low-density a-InGaZnO₄ (ρ = 5.24 g/cm³), O atom (bonded to 1 In and 2 Ga; 3.40 Å from the defect) at an O vacancy holding two H (charge +2; as one H on metal and a hydroxyl; the missing O was bonded to 2 Ga and 1 Zn; nearest metals Ga at 1.9 Å, Ga at 1.9 Å, Zn at 2.6 Å, In at 3.6 Å and Ga at 3.8 Å) by DFT-r2SCAN (remark: not checked against measurements; a learned potential made the glass; without the cell's charged background, about 0.2 eV higher per unit of positive charge; with the core hole its sign may differ) -> O 1s XPS binding energy shift (initial-state approximation) referenced to the mean of all O sites in the defect-free film 0.33 eV, change in the atom's initial-state O 1s binding energy on introducing the defect 0.26 eV